DFT results

compound & symmetry & theory & average volume per atom [Å³ per atom] \\
\hline
HfMg$_{6}$O$_{8}$ & Fm$\bar{3}$m & DFT-PBEsol & 10.5 \\